With PBEsol Born charges, we obtain for the cell's unreacted O-H bonds (4, held in place) around the step O-HfCl3* + H2O → O-HfCl2(OH)* + HCl (earlier: HfCl4 binds at O-H and loses Cl as HCl) on Q³ α-cristobalite SiO₂(101) surface (4.9 SiOH nm⁻²) (lateral cell size 1.6 nm²) (remark: not checked against measurements; the product may have lower forms; rough, from few k-points) a summed infrared intensity of their stretches (after the step, field normal to the surface) of 202 km/mol.

With B2GP-PLYP-D3(BJ)//ωB97X-D3(BJ), we obtain for the gas-phase dissociative electron attachment e⁻ + Pd(acac)2 → Pd(acac)⁻ + acac (acac: acetylacetonato) (remark: not checked against measurements) a thermochemical threshold energy at 0 K of 2.67 eV.

Calculations on an O atom (bonded to 2 In and 2 Zn; 3.75 Å from the defect) at an O vacancy (charge 0; the missing O was bonded to 1 In, 1 Ga and 2 Zn; nearest metals Ga at 1.5 Å, In at 1.9 Å, Zn at 2.4 Å, Zn at 2.5 Å and Zn at 3.6 Å) in low-density amorphous InGaZnO₄ (5.24 g/cm³) with LAK on r²SCAN geometries (remark: such values missed their lab check; a learned potential made the glass) yield a quadrupole coupling C_Q of ¹⁷O of -1.57 MHz.

With r²SCAN+rVV10, we obtain for an Al atom (bonded to C and Cl, and to 3 Rh of the surface) of intact adsorbed AlMe2Cl on adsorbate-free Rh (111) facet (surface concentration Γ = 1.01 nm⁻²) (remark: partly dissociated, with a bond stretched by over 18%; at best metastable, as a reacted form is lower) a bond length Al-C of 1.95 Å, a bond length Al-Cl of 2.28 Å, a shortest bond length Al-Rh (to the surface) of 2.46 Å, a longest bond length Al-Rh (to the surface) of 2.81 Å and a height above the adsorbate-free surface's top heavy atom of 2.1 Å.

Calculations on bromine substituting for oxygen in orthorhombic HfO₄Zr (Cmmm, No. 65) (at the 4g Wyckoff position with 1 Hf and 2 Zr nearest neighbors averaging 2.10 Å, chemical potentials fixed at their pure-element values) with r²SCAN with HSE06 band edges (remark: not converged with the cell's size; not checked against measurements) yield a formation energy with Fermi level in mid gap of 4.98 eV and a most stable charge with Fermi level in mid gap of 1 e.

With r²SCAN ΔSCF on r²SCAN+rVV10 geometries, we obtain for an O atom (bonded to H and C, and to Hf of the surface; donating an H bond to F) of intact adsorbed EtOH on F-terminated m-HfO₂(1̄11) (18.3 F nm⁻²) (surface concentration Γ = 0.76 nm⁻²) (remark: not checked against measurements; the surface is metastable, as it has a lower form; a bond of the surface opens) a core-level O 1s binding-energy shift (relative to O bonded to H and C in gaseous EtOH) of 1.01 eV, an initial-state part of the O 1s shift (relative to O bonded to H and C in gaseous EtOH) of 2.92 eV and a final-state (screening) part of the O 1s shift (relative to O bonded to H and C in gaseous EtOH) of -1.91 eV.

With r²SCAN + Landauer transport, we obtain for oxygen interstitial impurity at the Σ75 asymmetric boundary in bcc molybdenum ((3 4̄ 0)/(2 1̄1 10), 52.2° misorientation) (site 1 of 142, sorted from most to least stable with an ML potential, 0.67 solute atoms nm⁻²) (remark: this method missed its lab check on pure metals' clean boundaries) a specific resistance added to the clean boundary's of 0.013 fΩ m², a specific resistance of 0.958 fΩ m², a mean electron reflection probability (incident from the (3 -4 0) grain) of 53.4 %, a mean electron reflection probability (incident from the (2 -11 10) grain) of 52.6 % and a Landauer conductance per area of 0.5534 ×10¹⁵ S/m².

Calculations on the band of the rock of SiH3 bonded to Ge (2 modes per cell) at the reacting site after the step SiH4(g) → SiH3* + H* (at neighbouring atoms of two dimers in one row (bare Si and bare Ge)) on bare Si(001) slab with the (2×1) reconstruction (lateral cell size 2.4 nm²) with r²SCAN+rVV10 (remark: the product may have lower forms) yield a harmonic wavenumber of the band's lowest mode of 508 cm-1 and a harmonic wavenumber of the band's highest mode of 514 cm-1.

Calculations on the reaction N-H* + hexyne → N-(hexyne·H)* (hexyne = 3-hexyne) on amorphous Si3N4 with 4.3 NH2 and 4.3 NH per nm² (1.16 nm² cell) with ωB97M-V//r²SCAN+rVV10 (remark: r2SCAN+rVV10 missed its lab check on barriers; its edge-sharing tetrahedra may be unusually reactive; one patch of a glass that a learned potential made; the slab has a lower form) yield an activation barrier (from the adsorbed state) of 2.16 eV and a transition-state energy (relative to the separated reactants) of 1.34 eV.

Calculations on the reaction AlH3(N(CH3)3)* → AlH3* + N(CH3)3* on Al/Sc-terminated Al3Sc(111) precovered with 16.4 Al per nm² (simulation cell of 1.16 nm² in the surface plane) with harmonic transition-state theory on r²SCAN+rVV10//rev-vdW-DF2 (remark: the same calculation in rev-vdW-DF2 missed its lab check on clean surfaces' barriers; the surface itself rearranges; the layer rearranges into a lower form than its reference; only an estimate, as no saddle converged; may be too fast, as any rise to the separated fragments isn't counted) yield a log10 of the forward rate constant in s⁻¹ (200 °C) of 6.0, a log10 of the forward rate constant in s⁻¹ (300 °C) of 7.3, a log10 of the forward rate constant in s⁻¹ (400 °C) of 8.3 and a log10 of the reaction probability per collision from the gas (300 °C) of -0.1.

With ωB97X-D3(BJ), we obtain for an intermediate in the homogeneous gas-phase conversion of TiBr₄ and N₂H₄ into Ti(NH₂NH)Br₃ and HBr via protolysis (singlet spin state, no reacting bonds other than H–N (old) and Ti–N (new)) an entropy at 298 K and 1 bar relative to the separated reactants of -147.5 J/(mol K), a Br-H distance (additional bond between the two reactants) of 2.11 Å, a Br-H Mayer bond order (additional bond between the two reactants) of 0.28 and a total Hirshfeld charge on the first reactant's atoms of -0.39 e.

With harmonic transition-state theory on optB88-vdW//rev-vdW-DF2, we obtain for the reaction RuF5* + B* → RuF4* + BF* on Ru(0001) (remark: the same calculation in rev-vdW-DF2 missed its lab check on barriers; further bonds break past the saddle) a log10 of the forward rate constant in s⁻¹ (200 °C, per site at unit coverages) of 5.6, a log10 of the forward rate constant in s⁻¹ (300 °C, per site at unit coverages) of 6.8, a log10 of the forward rate constant in s⁻¹ (400 °C, per site at unit coverages) of 7.7 and a log10 of the backward rate constant in s⁻¹ (300 °C, per site at unit coverages) of -9.5.